Calculated properties

KCrC4H4O10 [C2/m, No. 12] | r²SCAN | largest on-site spin moment: 2.562 Bohr magnetons
VMg3O4 [Pm-3m, No. 221] | r²SCAN | largest on-site spin moment: 2.557 Bohr magnetons
Ag3MnP2O8 [P-1] | r²SCAN+rVV10 | largest on-site spin moment: 3.445 Bohr magnetons
HCoOCl [P6_3mc, No. 186], (11-20) surface, slab thickness = 8.2 Å | r²SCAN+rVV10 | largest on-site spin moment: 2.632 Bohr magnetons
BiGdO3 [Cm, No. 8] | PBEsol+SOC | largest on-site spin moment: 6.735 Bohr magnetons | magnitude of the largest atomic orbital magnetic moment: 0.017 Bohr magnetons
ordered In0.5Sc0.5N [Pmc2_1, No. 26], neutral vacant Sc site (Va_Sc), 32-atom supercell | GGA-PBEsol (remark: doubtful: two programs disagree under PBEsol) | largest on-site spin moment: 0.430 Bohr magnetons
PbMn2Cl6 [P-31m], (11-20) surface, 6.4 Å film | GGA-PBEsol (remark: doubtful: the result may have an error that comes from the set-up or the analysis) | largest on-site spin moment: 4.305 Bohr magnetons
SnSi5C6 [Pmm2, No. 25], neutral vacant C site (Va_C) (site 1 of 4), 72-atom supercell | DFT-LDA | largest on-site spin moment: 0.000 Bohr magnetons